According to DFT-PBE, EuF₆GdRb in P3̄, no. 147 has a magnetic moment of 0.00 μB/atom.